Simulation summary

Within PBEsol+D3(BJ), InGa6P3As4 (R3m) (remark: doubtful: it includes the strain energy of another functional's geometry) is found to have a ΔHf of -0.27 eV per atom.
Ca6SbP5 (P31m, No. 157) was studied in PET-OMat-S (machine-learned potential), where its ΔHf equals -1.03 eV per atom.
Within HSE06, La2InO2 (I4/mmm) is found to have a ΔHf of -2.50 eV per atom.
Pt2AuTe6 (P-31m, No. 162) was studied in LDA, where its ΔHf equals -0.33 eV per atom.